HSE06 run on rutile germania (space group P42/mnm, #136), Co incorporated on the Ge sublattice, charge 0, spin 1/2, about D2h symmetry, nucleus: Ge with 6 O at 1.87 to 1.92 Å, 3.42 Å from the atom with the most spin, mean of 4 alike finished: nuclear quadrupole coupling constant CQ of ⁷³Ge = 18.1 MHz, EFG asymmetry (Vxx − Vyy)/Vzz = 0.78, site spin magnetisation (Voronoi-cell integration) = 0.000 electrons
HSE06 run on alpha-aluminum oxide, pair made of Ge incorporated on the Al sublattice and Hf incorporated on the Al sublattice, charge +1, spin 1/2, about C3 symmetry, nucleus: Ge with 3 O at 1.83 Å, part of the defect and with the most spin (remark: this charge is never the stable one) finished: nuclear quadrupole coupling constant CQ of ⁷³Ge = 14.4 MHz, EFG asymmetry (Vxx − Vyy)/Vzz = 0.00, site spin magnetisation (Voronoi-cell integration) = 0.402 electrons, Ns↑ − Ns↓ in the atom's PAW sphere = 0.291 electrons, Np↑ − Np↓ in the atom's PAW sphere = 0.106 electrons, atomic d spin population ρd (PAW sphere) = 0.004 electrons
DD-PBE0 on HSE06 geometries run on A-type lanthana, pair made of Al incorporated on the La sublattice and Ge incorporated on the La sublattice, charge 0, spin 1/2, about C1 symmetry, nucleus: Ge with 3 O at 1.80 to 1.83 Å, part of the defect and with the most spin (remark: this charge is never the stable one) finished: nuclear quadrupole coupling constant CQ of ⁷³Ge = -14.4 MHz, site spin magnetisation (Voronoi-cell integration) = 0.502 electrons
r²SCAN on HSE06 geometries run on cubic Y2O3 (space group Ia-3), Ge on Y's site next to a vacancy of Y, charge -1, spin 1/2, on the Y site with 6 O at a mean 2.28 Å and the Y site with 6 O at a mean 2.28 Å, about C1 symmetry, nucleus: Ge with 4 O at 1.76 to 1.81 Å, part of the defect, 2.85 Å from the atom with the most spin (remark: this charge is never the stable one) finished: nuclear quadrupole coupling constant CQ of ⁷³Ge = 29.1 MHz, site spin magnetisation (Voronoi-cell integration) = -0.004 electrons
HSE06 run on w-aluminum nitride, pair made of Ge incorporated on the Al sublattice and Hf incorporated on the Al sublattice, charge +1, spin 1/2, about C1 symmetry, nucleus: Ge with 4 N at 1.91 to 1.94 Å, part of the defect and with the most spin (remark: this charge is never the stable one) finished: nuclear quadrupole coupling constant CQ of ⁷³Ge = 19.8 MHz, EFG asymmetry (Vxx − Vyy)/Vzz = 0.41, site spin magnetisation (Voronoi-cell integration) = 0.229 electrons, Ns↑ − Ns↓ in the atom's PAW sphere = 0.033 electrons, Np↑ − Np↓ in the atom's PAW sphere = 0.052 electrons, atomic d spin population ρd (PAW sphere) = 0.025 electrons